DFT results

r2SCAN run on alpha-Al2O3 [R-3c], Ge_Al-Cl_O, energetically preferred configuration in each charge state (remark: the supercell may bias an open shell's anisotropy; not checked against measurements) finished: slope of the formation energy with tensile biaxial strain in the (001) plane (charge -1, Fermi level at the valence band top) = -818 meV/%, slope of the formation energy with tensile strain under uniaxial stress along [100] (charge -1, Fermi level at the valence band top, minimum over orientations) = -324 meV/%, slope of the formation energy with tensile strain under uniaxial stress along [100] (charge -1, Fermi level at the valence band top, maximum over orientations) = -251 meV/%
r2SCAN run on cubic In2O3, Mo_In-Ga_In, energetically preferred configuration in each charge state (remark: the supercell may bias an open shell's anisotropy; not checked against measurements) finished: slope of the formation energy with tensile biaxial strain in the (001) plane (charge +2, Fermi level at the valence band top, minimum over orientations) = 90 meV/%, slope of the formation energy with tensile biaxial strain in the (001) plane (charge +2, Fermi level at the valence band top, maximum over orientations) = 128 meV/%, slope of the formation energy with tensile strain under uniaxial stress along [110] (charge +2, Fermi level at the valence band top, minimum over orientations) = 12 meV/%, slope of the formation energy with tensile strain under uniaxial stress along [110] (charge +2, Fermi level at the valence band top, maximum over orientations) = 56 meV/%
r2SCAN run on low quartz (SiO2), Va_O-Sn_Si, energetically preferred configuration in each charge state (remark: the supercell may bias an open shell's anisotropy; not checked against measurements) finished: slope of the formation energy with tensile biaxial strain in the (001) plane (charge -1, Fermi level at the valence band top) = -48 meV/%, slope of the formation energy with tensile strain under uniaxial stress along [100] (charge -1, Fermi level at the valence band top, minimum over orientations) = -39 meV/%, slope of the formation energy with tensile strain under uniaxial stress along [100] (charge -1, Fermi level at the valence band top, maximum over orientations) = -7 meV/%
HSE06 run on β-Ga2O3 [C2/m], Cl on O's site next to Fe on Ga's site, in its lowest form at each charge (remark: the supercell may bias an open shell's anisotropy; not checked against measurements) finished: slope of the formation energy with tensile biaxial strain in the (001) plane (charge 0) = -182 meV/%, slope of the formation energy with tensile strain under uniaxial stress along [100] (charge 0) = -30 meV/%